| Formula | Symmetry | System | Functional | Result |
|---|---|---|---|---|
| wurtz-stannite Ag2HgGeS4 | - | - | r²SCAN | calculated band gap 0.6 eV |
| (111)-oriented Ba2Sr2CaTi5O15 surface | #38 | - | r²SCAN | surface energy 1.2 J/m2 |
| In3S4 | #227 | - | PBEsol | logarithmic mean energy of the phonons that couple 10.7 meV; London penetration depth without defects 81 nm; coherence length without defects 33 nm; spread of the superconducting gap over the Fermi surface 24 %; product of λ and the phonons' mean square energy 356 meV² |
| zinc-blende GaP | F-43m | temperature: 600 | Boltzmann equation in r²SCAN | mean lattice thermal conductivity at 600 K by the Boltzmann equation in r2SCAN 42.35 W/(m K); lattice thermal conductivity in its worst direction at 600 K by the Boltzmann equation in r2SCAN 42.35 W/(m K); ratio of the best direction's lattice thermal conductivity to the worst's at 600 K by the Boltzmann equation in r2SCAN 1.00; mean width of the phonons, as a share of their frequency, at 600 K by the Boltzmann equation in r2SCAN 1.38 % |